First-principles data

gas-phase dissociative ionization e⁻ + InMeI → InMe⁺ + I + 2 e⁻
functional: B2GP-PLYP-D3(BJ)//ωB97X-D3(BJ)
remark: not checked against measurements
thermochemical threshold energy at 0 K: 9.01 eV

gas-phase dissociative electron attachment e⁻ + Si(OMe)3(OAc) → Si(OMe)3 + OAc⁻
functional: PBE0-D3(BJ)//ωB97X-D3(BJ)
remark: not checked against measurements
thermochemical threshold energy at 0 K: 2.08 eV

electron-induced heterolytic cleavage PbF$_4$ → PbF$_3$⁺ + F⁻ in the gas phase
functional: B2GP-PLYP-D3(BJ)//ωB97X-D3(BJ)
remark: not checked against measurements
thermochemical threshold energy at 0 K: 10.53 eV

the gas-phase ion-pair formation e⁻ + TiCl3(NH2) → TiCl3⁺ + NH2⁻ + e⁻
functional: r2SCAN-D4//ωB97X-D3(BJ)
remark: not checked against measurements
thermochemical threshold energy at 0 K: 11.63 eV